Q: What does r2SCAN+rVV10 give for a top In atom (originally bonded to 3 O and 3 F) carrying 3 NMe2 (the surface has 3 F fewer) on fluorinated bixbyite In₂O₃(111) with 3.4 F/nm² (surface unit cell of 1.78 nm²) (remark: a state may be metastable)?
A: The Bader charge of the In atom is 1.79 e, the total ligand charge by Bader partitioning is -1.49 e, the outward movement of the In atom is 0.53 Å, the shortest In–surface bond length is 2.23 Å and the remaining surface coordination of the In atom, ligands excluded is 3.